We ran PBEsol on Na2LiS3 (#38) and found that its volume per atom is 20.1 A^3/atom.